Calculated properties

PdPtNi6 (P-6m2), m/n superlattice, m = 1, n = 1 by EAM (force field) => volume 11.7 Å³ per atom
Sn3Pb3SeSTe4 (Pm), m/n superlattice, m = 1, n = 1 by HSE06 => mean distance from S to its 6 nearest neighbours 3.052 Å, mean distance from Se to its 6 nearest neighbours 3.098 Å
TiAlRu (Pmmm), m/n superlattice, m = 1, n = 1 by r²SCAN => volume 14.5 Å³ per atom
K2ZrTiO6 (P2/m), m/n superlattice, m = 2, n = 2 by LDA+U => calculated band gap 1.91 eV
TiNb (P-6m2), m/n superlattice, m = 1, n = 1 by r2SCAN+rVV10 => volume 17.7 Å³ per atom
Zr3N (R-3c) by SCAN+rVV10 => density of states within about 0.4 eV of the Fermi level 0.745 states/eV per atom
AgInSeS (Pm), m/n superlattice, m = 1, n = 1 by MACE-MPA-0 (machine-learned potential) => formation energy -0.36 eV per atom
Hf2Ti2Fe3Ir (P4mm), 2 + 2 superlattice by PBEsol (remark: doubtful) => net magnetic moment 0.10 μB per atom
NpO2F2 (neptunyl(VI) fluoride), nanosheet by r2SCAN+rVV10 => largest spin moment on one atom 1.107 μB
MgCdAt4 (P2221), 4 + 4 superlattice by r²SCAN => volume 46.3 Å³ per atom
TiMo (Pmma), 2 + 2 superlattice by PBEsol => volume 15.8 Å³ per atom
CsSbTe2 (R3m) by LDA => calculated band gap 0.60 eV